Computed values

| Formula | System | Theory | Remark | max. displacement in the slab as the H2O group gets clear [Å] |
|---|---|---|---|---|
| α-cristobalite SiO2(101) with 4.9 single silanols per nm², then modified (added HCl: 1.2 per nm²) | recoil ejection of H2O from the surface, kick along the outward normal to the group H2O as a whole, which has 1 O-Si bond to the surface and whose O lies 1.40 Å below the highest atom, 1.63 nm² cell at 0 K, one trajectory after a recoil of 7.274 eV | r²SCAN molecular dynamics | may be off, as the trajectory didn't conserve energy well | 1.02 |